Calculated properties

crystal; symmetry; case; theory; remark; result
TiSi; Pnma; dissolved Sc, rich limits set by the pure elements or spontaneous vacancies, ignoring other compounds; r²SCAN; this method missed its lab check; "equilibrium activation energy Q for diffusion via Ti vacancies in the Ti-rich limit, measured from its lowest-energy site 6.60 eV; equilibrium activation energy Q for diffusion via Ti vacancies in the Si-rich limit, measured from its lowest-energy site 4.99 eV"
TiB2; P6/mmm; dissolved Bi, rich limits set by the pure elements or spontaneous vacancies, ignoring other compounds; r²SCAN; "this method missed its lab check; may not be converged with the cell's size; this route is in doubt"; "equilibrium activation energy Q for diffusion via Ti vacancies in the Ti-rich limit, measured from its lowest-energy site 10.32 eV; equilibrium activation energy Q for diffusion via Ti vacancies in the B-rich limit, measured from its lowest-energy site 6.56 eV"
cubic TiN; Fm-3m; Be impurity, chemical potentials bounded by the elemental phases or spontaneous vacancy formation, competing compounds not considered; r²SCAN; this method missed its lab check; "equilibrium activation energy Q for diffusion via Ti vacancies in the Ti-rich limit, measured from its lowest-energy site 5.16 eV; equilibrium activation energy Q for diffusion via N vacancies in the Ti-rich limit, measured from its lowest-energy site 2.84 eV; equilibrium activation energy Q for diffusion via Ti vacancies in the N-rich limit, measured from its lowest-energy site 2.95 eV; equilibrium activation energy Q for diffusion via N vacancies in the N-rich limit, measured from its lowest-energy site 9.48 eV"
RuTi; Pm-3m; dissolved Sc, rich limits set by the pure elements or spontaneous vacancies, ignoring other compounds; PBEsol on r2SCAN geometries; "the same calculation in r2SCAN missed its lab check; this route is in doubt"; "equilibrium activation energy Q for diffusion via Ti vacancies in the Ru-rich limit, measured from its lowest-energy site 4.85 eV; equilibrium activation energy Q for diffusion via Ti vacancies in the Ti-rich limit, measured from its lowest-energy site 6.36 eV"
Ti2N; P42/mnm; dissolved V, rich limits set by the pure elements or spontaneous vacancies, ignoring other compounds; RPBE on r2SCAN geometries; the same calculation in r2SCAN missed its lab check; "equilibrium activation energy Q for diffusion via Ti vacancies in the Ti-rich limit, measured from its lowest-energy site 6.01 eV; equilibrium activation energy Q for diffusion via Ti vacancies in the N-rich limit, measured from its lowest-energy site 4.23 eV"